Computed values

compound & space group & case & theory & result \\
\hline
trigonal ordered AlTe0.25Se0.5S0.25 & P3m1, no. 156 & lattice fixed to that of Ga4TeSe2S & PBE+D3(BJ) & elastic stiffness coefficient c33 45.42 GPa; elastic stiffness coefficient c44 13.03 GPa; Poisson's ratio (Hill) 0.247 \\
rhombohedral InGaPBi & R3m, no. 160 & - & GGA-PBEsol & formation energy from the elements -0.08 eV per atom \\
In2AsSb & P3m1 & at 1.5 GPa & PET-OMAD-S (machine-learned potential) & mean atomic volume 30.4 Å³ per atom \\
trigonal MgAl2 & P-3m1, no. 164 & - & GGA-PBEsol & density 2.395 g cm⁻³; average nearest-neighbor distance 2.871 Å; cell parameter a 2.961 Å; c 7.146 Å; avg. NN distance at the Mg site (12 neighbors) 2.974 Å \\